1. tetragonal F₉K₃MnZn₂ (P4/mmm): r²SCAN+U effective mass of electrons in the (001) plane 0.50 m_0, me* along c 0.67 m_0